Pd4Sn (space group Cmmm) was studied in r2SCAN, where its density equals 10.39 g/cm³, its average nearest-neighbor distance equals 2.659 angstrom, its length of lattice vector a equals 3.998 angstrom, its length of lattice vector c equals 3.909 angstrom and its mean bond length between the Sn site and its 8 nearest neighbours equals 2.661 angstrom.
Within PBEsol, Zr3RuZn2 (space group P4/mmm) is found to have a min. optical phonon freq. at Γ (imag. as negative) of 84.82 1/cm.